DFT results

Task: estimate the GAM result for CdSn4Se2Te3 (R3m) (remark: doubtful: it relaxed to a cell whose proportions differ from the given one's by over 8%).
Answer: computed VBM–CBM gap 0.5 eV